DFT results

1. ordered Sn0.25Ge0.75Te (Pm, No. 6), neutral H at an interstitial site (H_{i}), 32-atom cell, from the pure elements: r2SCAN+rVV10 E_form 1.04 eV
2. IrV7 (I4/mmm, No. 139), neutral Ir antisite on the vanadium site (Ir_{V}) (site 1 of 3), 32-atom cell, V-rich: GAM (remark: doubtful: it includes the strain energy of another functional's geometry) E_form 0.79 eV